[HSE06 hybrid DFT] V8Cr (I4/mmm), (100) surface, 4.4 Å film: calculated band gap Eg = 0.0 eV